PtPd3Ni2Si3 in #38 / LDA / DOS near EF (about ±0.2 eV): 0.217 states/eV per atom
HfSeTe in #156, 2D slab, 2 layers thick / LDA / DOS near EF (about ±0.2 eV): 0.200 states/eV per atom
W2MoSi6, thin (001)-oriented layer, ~10 Å slab cut parallel to {100} of the tetragonal parent structure, with Ta occupying the outermost W sites / PBEsol / DOS near EF (about ±0.2 eV): 0.447 states/eV per atom
Ag in #166 / PBEsol / DOS near EF (about ±0.2 eV): 0.274 states/eV per atom / Fermi velocity averaged over the Fermi surface: 13.18 10⁵ m/s
hcp Li in #194 / PBEsol / DOS near EF (about ±0.2 eV): 0.488 states/eV per atom / Fermi velocity averaged over the Fermi surface: 7.876 10⁵ m/s
Hf2RuNi in #225, (110) surface, 11.4 Å thin film / rVV10 (remark: doubtful) / DOS near EF (about ±0.2 eV): 0.747 states/eV per atom
Ti3Co2NiSi3 in #38 / r2SCAN / DOS near EF (about ±0.2 eV): 0.669 states/eV per atom
Sb, (0001) film, about 15 Å thick / PBEsol / DOS near EF (about ±0.2 eV): 0.122 states/eV per atom
RhCo in #187, (11-20) surface, 5.3 Å thin film / revPBE / DOS near EF (about ±0.2 eV): 1.276 states/eV per atom / spin polarization near the Fermi level: -61.36 % / largest atomic spin magnetic moment: 2.115 μB
PtCuSn2 in P-3m1, (10-10) surface, 7.0 Å film / RPBE (remark: doubtful: the k-mesh, or the interpolation on it, may be too coarse) / DOS near EF (about ±0.2 eV): 0.464 states/eV per atom
β-SrSi2 in #141, (110) surface, 6.3 Å thin film / PBE+D3 / DOS near EF (about ±0.2 eV): 0.348 states/eV per atom
AuCuSn2 in Pnnm, (100) surface, 10.5 Å film / PBE+D3(BJ) (remark: doubtful) / DOS near EF (about ±0.2 eV): 0.417 states/eV per atom
HfN in P63/mmc, (10-10) surface, 5.5 Å film / PBE / DOS near EF (about ±0.2 eV): 0.305 states/eV per atom
MnFeCo in #42 / PBE / DOS near EF (about ±0.2 eV): 1.307 states/eV per atom / Fermi velocity averaged over the Fermi surface: 2.470 10⁵ m/s / spin polarization near the Fermi level: 30.06 % / largest atomic spin magnetic moment: 2.434 μB
Al, (0001) film, about 12 Å thick, with Ge for the outermost Al / revPBE (remark: doubtful) / DOS near EF (about ±0.2 eV): 0.402 states/eV per atom
L12 Ni3Fe in #221, (111) surface, 4.1 Å thin film / PBE / DOS near EF (about ±0.2 eV): 1.167 states/eV per atom / largest atomic spin magnetic moment: 2.911 μB
PbGe in F-43m, (110) surface, 11.4 Å film / optB88-vdW (remark: doubtful) / DOS near EF (about ±0.2 eV): 0.262 states/eV per atom
TaMoS4 in #12, 2D slab, 2 layers thick / LDA / DOS near EF (about ±0.2 eV): 0.464 states/eV per atom
Au3Cd in #221, (111) surface, 4.9 Å thin film / PW91 (remark: doubtful) / DOS near EF (about ±0.2 eV): 0.528 states/eV per atom
orthorhombic TiNiSi in Pnma, (010) surface, 3.7 Å film / PBE / DOS near EF (about ±0.2 eV): 0.880 states/eV per atom
Nb2GeS in #44 / PBEsol (remark: doubtful) / DOS near EF (about ±0.2 eV): 0.198 states/eV per atom
ordered Hf0.5Zr0.5Si in #26, (010) surface, 10.6 Å thin film / PBE / DOS near EF (about ±0.2 eV): 0.667 states/eV per atom
GaSb in #119 / r2SCAN / DOS near EF (about ±0.2 eV): 0.367 states/eV per atom / Fermi velocity averaged over the Fermi surface: 12.75 10⁵ m/s
HfSnSe2Te2 in P2/m / PBE / DOS near EF (about ±0.2 eV): 0.410 states/eV per atom